Sc2CuAu2ZnAl2 (P-4m2)
functional: r2SCAN
reflectivity (450 nm): 49 %
reflectivity (550 nm): 52 %
reflectivity (633 nm): 61 %
reflectivity (650 nm): 62 %